triclinic Ca16 Cu31 La1 O64 (P1̄) by r2SCAN+U → mass density 5.03 g/cm3